With r²SCANh, we obtain for MgYKCl6 [P312] a net magnetic moment of 0.00 μB per atom.